DFT results

crystal  symmetry  case  theory  remark  result
4H-carborundum  -  C_i–N_i pair, in its lowest form at each charge  r2SCAN  not checked against measurements  charge-state -1 relaxation volume, Fermi level pinned to the valence band edge 19.9 Å3; relaxation volume ΔV_rel of the -1 charge state, Fermi energy at the conduction band edge 19.5 Å3; change in formation energy per unit tensile biaxial strain in the (001) plane for charge state -1 with the Fermi level at the valence band maximum -549 meV/%; strain derivative of the defect formation energy for uniaxial stress along [100] (tensile strain positive), charge state -1, EF at the VBM, minimum over defect orientations -421 meV/%; maximum strain derivative of the defect formation energy over orientations, uniaxial tension along [100], charge state -1, Fermi level at the VBM -93 meV/%
pentatitanium trisilicide  P63/mcm  one Ar atom captured by the Ti monovacancy, the lowest of the inequivalent Ti sites, Ar next to 5 Ti and 3 Si  r2SCAN  rough, from a coarse k-mesh  relaxation volume ΔV_rel 11.2 Å3